DFT results

DFT (PBEsol) gives a sheet of AlFeP2S6 (remark: doubtful: the cell and its end members may not have kept one structure) a mixing energy relative to isostructural FePS$_3$ and AlPS$_3$ sheets of -52.90 meV/atom.